DFT results

compound & symmetry & case & functional & remark & result \\
\hline
Au$_{3}$F$_{8}$ & P2$_{1}$/c, #14 & (100)-oriented surface, top layer F, then F, F and Au, from the bulk band edges & HSE06 & - & electron affinity 6.54 eV \\
Ba$_{2}$HfO$_{4}$ & I4/mmm, #139 & (001)-oriented surface, top layer O, then Ba, from the bulk band edges & r²SCAN & - & electron affinity 0.01 eV \\
Mg$_{2}$VO$_{3}$(PO$_{4}$) & Cm, #8 & interchange of one Mg atom and one V atom, charge: 0 & r²SCAN & - & energy to exchange two nearby atoms 4.78 eV \\
dicalcium stannate & Imma, #74 & Al-on-Sn substitution & r2SCAN with HSE06 band edges & further charges may be stable & emission width at 300 K (electron capture at charge 0) 0.65 eV \\
Sr5Nb4O15 & P-3c1 & (0001) surface, ending in Sr over 3 O, from the bulk band edges & r²SCAN & - & electron affinity 2.17 eV \\
monoclinic zirconium(IV) oxide & P2$_{1}$/c, #14 & C-on-O substitution paired with a Hf-on-Zr substitution & r²SCAN & - & binding energy (positive if they attract) (C_O(+3) + Hf_Zr(0) → C_O–Hf_Zr(+3)) -0.01 eV; binding energy (positive if they attract) (C_O(+1) + Hf_Zr(0) → C_O–Hf_Zr(+1)) -0.05 eV; binding energy (positive if they attract) (C_O(-2) + Hf_Zr(0) → C_O–Hf_Zr(-2)) -0.04 eV \\
ZrNiP2 & P4/nmm & (100) surface, ending in ZrNiP2 over ZrNiP2 & r²SCAN & - & work function 4.63 eV \\
Sr$_{3}$Mg$_{2}$Cu$_{2}$As$_{4}$ & P$\bar{3}$m1, #164 & (10$\bar{1}$2)-oriented surface, top layer half a plane of Sr, then Cu & r²SCAN & - & outer atoms move out from slab middle (Sr) -0.42 Å \\
RhPS & Pca21 & (010) surface, ending in S over Rh & r²SCAN & - & surface energy 0.90 J/m² \\
InSiTe$_{3}$ & P$\bar{3}$1m, #162 & Sb-on-Te substitution & HSE06 & further charges may be stable & transition level above valence band (+1/-1) 0.32 eV; transition level below conduction band (+1/-1) 0.64 eV \\
Sr$_{3}$CuIrO$_{6}$ & C2/c, #15 & (110)-oriented surface, top layer Cu, then O, from the bulk band edges & HSE06 & - & electron affinity 2.90 eV \\
wurtzite ZnSe & P63mc & interstitial H, in the growth that favours it most & r2SCAN with HSE06 band edges & - & formation energy with Fermi level in mid gap 2.12 eV \\
Ti8C5 & R-3m & (01-12) surface, ending in Ti4C3 over Ti4C2 and, on the other side, ending in Ti4C2 over Ti4C3 & r²SCAN & - & mean surface energy 2.08 J/m²; mean tensile surface stress averaged over directions 2.2 N/m \\
TiPdGe & Pnma, #62 & (210)-oriented surface, top layer Ge, then Ti & r²SCAN & - & surface energy 1.55 J/m² \\
dipotassium sodium citrate & P$\bar{1}$, #2 & (001)-oriented surface, top layer H, then O & r2SCAN+rVV10 & - & tensile surface stress averaged over directions 0.2 N/m \\
TiNbFe4 & F-43m & (110) surface, ending in half a plane of Fe over TiNbFe2 & r²SCAN & - & outer atoms move out from slab middle (Fe) -0.09 Å \\